formula & space group & system & functional & remark & work function [eV] \\
\hline
CoPdSi$_2$ & P2$_1$, No. 4 & (001) facet, d$_{slab}$ = 9.2 Å & revPBE & - & 4.55 \\
WMo$_3$Se$_2$Te$_6$ & - & isolated sheet & vdW-DF-C09 & doubtful & 4.99 \\